## Ag in hcp Ru at the symmetric tilt grain boundary with boundary plane (11-23) and rotation axis [1-100], solute coverage of one atom per 0.83 nm²
DFT (r2SCAN) results
remark: this method missed its lab check
lowest segregation energy, referenced to a substitutional site in bulk Ru (negative values favour segregation): -1.25 eV